Formula & Symmetry & Case & Method & Remark & Result \\
\hline
(100) face of β-ZrF$_4$ & - & reaction Zr* + 4 F* + NH3(g) → Zr vacancy + ZrF3(NH2)(g) + HF(g) at a top Zr atom (originally bonded to 6 F), 1.54 nm² cell & rev-vdW-DF2//r2SCAN+rVV10 & r2SCAN+rVV10 missed its lab check on which materials etch & overall reaction energy per removed atom 3.78 eV \\
alpha-Al$_2$O$_3$ & #167 & complex of a native O interstitial and a Si-for-Al substitution (O$_{i}$–Si$_{Al}$), in its lowest form at each charge & r²SCAN & not checked against measurements & (−/3−) charge transition level above the VBM 6.58 eV; rate of change with pressure of E$_T$ − E$_V$ for the (-1/-3) level 43 meV/GPa; d(E$_C$ − E$_T$)/dp, -1/-3 level 7 meV/GPa \\
gaseous pivalic acid (tBuCOOH) & - & O atom (bonded to H and C), isolated molecule & HSE06 ΔSCF on r2SCAN+rVV10 geometries & - & O 1s core-electron binding energy (CEBE) relative to vacuum after calibration to a single measured line 539.84 eV; E$_B$(O 1s) − E$_B$(O 1s of O bonded to 2 H in gas-phase H$_2$O) -0.06 eV \\
wurtzite AlN co-doped with Zn (4.17% of cation sites) and Ge (4.17% of cation sites) & - & stress-free, one quasi-random Al44Zn2Ge2N48 cell & r2SCAN+rVV10 & - & ECN of Al 4.0; average bond distance of Al to its bonded neighbors 1.888 Å; ECN of Zn 4.0; average bond distance of Zn to its bonded neighbors 2.018 Å; ECN of Ge 4.0; average bond distance of Ge to its bonded neighbors 1.873 Å \\
beta-Si3N4 & P63/m & O on N's site next to a vacancy of N, charge -1, spin 1/2, on the N site with 3 Si at a mean 1.73 Å and the N site with 3 Si at a mean 1.74 Å, about Cs symmetry, nucleus: Si with 2 N at 1.90 to 1.91 Å and 2 Si at 2.33 Å, with the most spin & HSE & the isotropic part lacks core polarization & smallest-magnitude principal value of the ²⁹Si hyperfine tensor -181 MHz; ²⁹Si principal hyperfine coupling constant (intermediate in magnitude) -182 MHz; largest-magnitude principal value of the ²⁹Si hyperfine tensor -392 MHz \\
gaseous COBr & - & name: bromooxocarbon & r2SCAN-D4//ωB97X-D3(BJ) & - & adiabatic ionization potential 8.40 eV \\
N$_2$* → 2 N* on NH-precovered Ir(111) (7.8 NH/nm²) & - & 1.03 nm² cell & harmonic transition-state theory on RPBE//rev-vdW-DF2 & the layer rearranges into a higher form than its reference, and a lower one may exist; the reactant is unbound in this method, so this means little & decadic logarithm of the forward rate coefficient in s⁻¹ at 200 °C -28.1; decadic logarithm of the forward rate coefficient in s⁻¹ at 300 °C -21.1; decadic logarithm of the forward rate coefficient in s⁻¹ at 400 °C -16.1 \\
the gas-phase ligand exchange IrF6 + Al(C2H5)3 → Ir(C2H5)F5 + Al(C2H5)2F & - & - & ωB97M-V//ωB97X-D3(BJ) & - & Eckart transmission coefficient for the highest-energy transition state at 100 °C 1; Eckart transmission coefficient for the highest-energy transition state at 200 °C 1; Eckart transmission coefficient for the highest-energy transition state at 300 °C 1; Eckart transmission coefficient for the highest-energy transition state at 400 °C 1 \\
ZnSe & #216 & Co_Zn at the (111) intrinsic stacking fault, charge 0 & PBEsol on r2SCAN geometries & not checked against measurements & segregation energy at the site closest to the fault plane (negative = bound) 0.035 eV; ΔE$_{seg}$ (most favorable site near the fault, negative = segregation favored) 0.010 eV \\
gaseous Si(NCO)3 & - & name: tris(isocyanato)silicon & ωB97M-V without VV10//ωB97X-D3(BJ) & - & total dipole moment 0.72 D \\
cyclic adsorbate cyclo[CH$_2$CH$_2$CH$_2$CHCHCH] on a Mo(111) slab & - & - & optB88-vdW//rev-vdW-DF2 & the same calculation in rev-vdW-DF2 missed its lab check & E$_f$ (vs. CH$_4$(g), H$_2$(g)) 3.95 eV \\
oxygen vacancy near the a-Al$_2$O$_3$/a-InGaZnO$_4$ interface & - & 0.7 Å into the amorphous InGaZnO4 from interface 2, at a site bonded to 1 Al + 1 Ga + 1 In & HSE & one site in one model; one charge is only metastable; the glass itself may hold the carrier; not converged with the cell's size; a lower structure may be missing; this method missed its lab check; includes rebonding & mass-weighted structural difference between the equilibrium geometries in charge states +2 and 0 19.2 amu^½ Å \\